Within rev-vdW-DF2, Br_Mo in MoSi2(110) (tetragonal, Mo/Si termination, site depth 2.3 Å) (Br displaced from the lattice site after relaxation) (remark: a host atom moved far off its site; metastable, as a structure with a displaced host atom lies over 1 eV lower) is found to have a Br z-coordinate relative to the top atoms of the clean slab (positive towards vacuum) of -0.77 Å, a shift of Br from its lattice site of 1.53 Å, a minimum Br–Mo interatomic distance of 2.51 Å, a minimum Br–Si interatomic distance of 2.69 Å, a Bader charge on Br of -0.50 e and a maximum relaxation distance of any host atom of 1.41 Å. A Mo atom (bonded to 2 O and 2 Cl, and to O of the surface) of intact adsorbed MoO2Cl2 on hydroxylated MgO(111) (13.1 bridging OH/nm²) (at a coverage of 1.09/nm²) was studied in r²SCAN+rVV10 (remark: a bond of the surface opens), where its interatomic distance between bonded Mo and O atoms equals 1.70 Å, its shortest Mo-Cl bond distance equals 2.31 Å, its max. Mo-Cl bond distance equals 2.42 Å, its bond length between adsorbate Mo and surface O equals 2.09 Å and its height z (z = 0 at the top heavy atom of the adsorbate-free surface) equals 2.6 Å. N2H4* → 2 NH2* on Cl-precovered Mo(321) (7.2 Cl/nm²) (A = 1.11 nm²) was studied in RPBE//rev-vdW-DF2 (remark: any barrier to entering the layer is left out), where its apparent activation energy relative to the gas-phase reactant equals -0.09 eV. Within HSE06, the point defect Ir_Ga in zinc-blende gallium(III) arsenide (space group F-43m, no. 216) (most favourable atomic arrangement for each defect charge) is found to have a relaxation volume in charge state +1 with the Fermi level at the valence band maximum of -2.0 Å3, a relaxation volume in charge state +1 with the Fermi level at the conduction band minimum of 16.7 Å3, a min. slope of formation energy vs. (001) biaxial tensile strain across orientational variants of the defect, q = +1, EF = VBM of -24 meV/%, a maximum dE_f/dε over defect orientations for biaxial tensile strain in the (001) plane, q = +1, EF at the VBM of 28 meV/%, a minimum ∂E_form/∂ε over orientations, uniaxial tension along [110] with lateral relaxation, charge state +1, Fermi level at Ev of -44 meV/% and a maximum strain derivative of the defect formation energy over orientations, uniaxial tension along [110], charge state +1, Fermi level at the VBM of 21 meV/%. Within r²SCAN+rVV10//rev-vdW-DF2, H2O_ad on the iridium (111) facet already bearing Cp ligands at a surface density of 1.9 nm⁻² (A = 1.61 nm²) (remark: the same calculation in rev-vdW-DF2 missed its lab check on clean surfaces; the layer rearranges into a lower form than its reference; the clean surface's cell may differ in width; it binds differently on the clean surface) is found to have a change in adsorption energy relative to the clean surface (positive = weaker binding) of 0.17 eV. The (Zn_Ga–Ti_Ga) defect complex in monoclinic gallia (most favourable atomic arrangement for each defect charge) was studied in r2SCAN (remark: its two charges lie on unlike sites or axes; one charge would lose its carrier to a band; not checked against measurements), where its acceptor ionization energy (0/−1) equals 3.48 eV, its linear pressure coefficient of ε(0/-1) − E_VBM equals 11 meV/GPa and its pressure coefficient of EC − ε(0/-1) equals 34 meV/GPa. Within PBEsol ΔSCF on r²SCAN+rVV10 geometries, a Ru atom (bonded to 5 C, and to 2 Cu of the surface) of intact adsorbed tricarbonyl(1,3-cyclohexadiene)ruthenium on clean Cu(111) (at a coverage of 1.14/nm²) (remark: its lab check passed, but had no case like this; partly dissociated, with a bond stretched by over 18%; its calibration, in a metal, may not carry over; at best metastable, as a reacted form is lower; less sure for a transition metal in a compound) is found to have an EB(Ru 3d5/2) (EF = 0, calibrated to one experimental line) of 280.25 eV. Within r2SCAN, an O atom (bonded to 2 In and 1 Ga; 3.48 Å from the defect) at interstitial H (charge -1; as a hydroxyl; nearest metals Ga at 2.4 Å, In at 2.5 Å, In at 2.6 Å, Ga at 2.9 Å and In at 3.1 Å) in In-Ga-Zn oxide (amorphous, 3:1:1 metal atomic ratio) (remark: not checked against measurements; a learned potential made the glass; it may ionize in a larger cell; metals trap two of the electrons, and in HSE06 such forms are almost never as stable as charge +1; includes a lasting rearrangement of the glass; without the cell's charged background, about 0.2 eV higher per unit of positive charge; with the core hole its sign may differ) is found to have an initial-state ΔBE(O 1s) vs. the O mean in the defect-free film of -0.61 eV and a defect-induced initial-state shift in the O 1s binding energy of the same atom of -0.38 eV.